[PBEsol on HSE06 geometries] baddeleyite (zirconium dioxide), complex of a substitutional germanium impurity at the zirconium site and fluorine in an interstitial position, charge 0, spin 1/2, about C1 symmetry, nucleus: Zr with 8 O at 2.05 to 2.38 Å, 2.23 Å from the atom with the most spin (remark: a lower, rearranged state exists; the isotropic part is numerically unsure by about 3 MHz; the isotropic part lacks core polarization): isotropic ⁹¹Zr hyperfine coupling a = 10.5 MHz